DFT results

According to DFT-LDA, the (101) surface of VO2 (I4/m) (8.1 Å film) (remark: doubtful: it includes the strain energy of another functional's geometry) has an E_surf of 1.2 J/m2.
At the DFT (PBEsol) level, Al2GaAs3(11-20) surface (P3m1) (t_film = 6.0 Å) shows an E_surf of 0.8 J/m2.
At the DFT (PBEsol) level, the (100) surface of Fe3Pt (I4/mmm) (7.3 Å film) shows an E_surf of 2.5 J/m2.
At the DFT-LDA level, the (110) surface of ScBiSe (P4/nmm) (10.8 Å film) (remark: doubtful: it includes the strain energy of another functional's geometry) shows an E_surf of 0.5 J/m2.
According to sX-LDA, the (100) surface of NaLiTe (P4/nmm) (11.2 Å film) (remark: doubtful: it includes the strain energy of another functional's geometry) has an E_surf of 0.5 J/m2.
At the r2SCAN+D3(BJ) level, PtMg2SrSi(100) surface (I4mm) (t_film = 6.6 Å) shows an E_surf of 1.3 J/m2.
According to DFT (r2SCAN), Ga2NiRhSr(100) surface (I-4m2) (t_film = 6.2 Å) has an E_surf of 1.3 J/m2.
At the TM level, Hg5S3Se2(100) surface (C2) (t_film = 18.9 Å) (remark: doubtful: it includes the strain energy of another functional's geometry) shows an E_surf of 0.2 J/m2.